Computed values

[r²SCAN with semicore states] amorphous InGaZnO4 of low density (4.75 g/cm³), O atom (bonded to 2 In and 1 Ga at 1.82 to 2.24 Å), defect-free, quenched sample 7 (remark: such values missed their lab check; a learned potential made the glass; the sign means little, as η is near 1): ¹⁷O QCC (C_Q) = -5.30 MHz